Simulation summary

GGA-PBEsol run on ordered Cd0.5Zn0.5S0.5Se0.5 (#156), neutral V_{Cd} defect, 36-atom cell, μ_i = μ_i(pure element) finished: ΔE_f = 3.5 eV
DFT-LDA run on Li3Ag3Sn2 intermetallic (#25), neutral V_{Sn} defect (site 1 of 2), 32-atom supercell, -1% in-plane biaxial strain, (001)-oriented in the ordered crystal's frame, pure-element reservoirs (remark: doubtful: it includes the strain energy of another functional's geometry) finished: ΔE_f = 1.8 eV
GGA-PBE run on NiAu intermetallic (#166), neutral Au_{Ni} defect, Au-rich limit, 32-atom supercell finished: ΔE_f = 0.1 eV
vdW-DF-cx run on ordered Na0.5Li0.5NbO3 (#146), neutral Nb_{i} defect, 40-atom cell, μ_i = μ_i(pure element) (remark: doubtful: it includes the strain energy of another functional's geometry) finished: ΔE_f = 2.3 eV
r²SCAN run on Sn2Si3Ge5 (Cm), neutral Ge-on-Si antisite (site 1 of 2), 30-atom cell, from the pure elements finished: ΔE_f = -0.1 eV
GGA-PBE run on niobium tin sulfide NbSnS2 (#194), neutral V_{Sn} defect, 32-atom cell, μ_i = μ_i(pure element) finished: ΔE_f = 0.8 eV
GGA-PBEsol run on CSi3 (#115), neutral V_{Si} defect (next to 2 C), Si-rich limit, 32-atom supercell finished: ΔE_f = 0.8 eV
r²SCAN run on Al3AsSb2 (#8), neutral V_{Al} defect (next to 1 As and 3 Sb), 30-atom cell, μ_i = μ_i(pure element) (remark: doubtful) finished: ΔE_f = 3.2 eV
GGA-PBEsol run on Nb2CSn MAX phase (#194), neutral Nb_{Sn} defect, 32-atom cell, μ_i = μ_i(pure element) finished: ΔE_f = 1.0 eV
DFT-LDA run on Sb2SeTe2, neutral V_{Sb} defect (next to 6 Te) in a sheet, 35-atom cell, μ_i = μ_i(pure element) (remark: doubtful) finished: ΔE_f = 1.9 eV
MACE-MPA-0+D3(BJ) (machine-learned potential) run on ordered BaZr0.5Ti0.5O3 (#225), neutral V_{Ti} defect, 40-atom cell, μ_i = μ_i(pure element) finished: ΔE_f = 15.0 eV
PBE+rVV10L run on OsPt4 intermetallic (#166), neutral V_{Os} defect, Pt-rich limit, 35-atom supercell (remark: doubtful: it includes the strain energy of another functional's geometry) finished: ΔE_f = 1.3 eV
GGA-PBEsol run on Si2COS (#9), neutral V_{C} defect, 30-atom cell, μ_i = μ_i(pure element) finished: ΔE_f = 1.6 eV
GGA-PBEsol run on B2 cobalt aluminide, neutral V_{Co} defect, Al-rich limit, 32-atom supercell finished: ΔE_f = 0.1 eV
optB88-vdW run on ordered W0.25Mo0.75S0.25Te1.75 (#6), neutral V_{Te} defect (site 4 of 7), 48-atom cell, μ_i = μ_i(pure element) (remark: doubtful: it includes the strain energy of another functional's geometry) finished: ΔE_f = 2.0 eV
r2SCAN+D4 run on magnesium zinc oxide Mg3Zn4O7 (#160), neutral V_{Mg} defect (site 2 of 3), 42-atom cell, μ_i = μ_i(pure element) (remark: doubtful: it includes the strain energy of another functional's geometry) finished: ΔE_f = 9.1 eV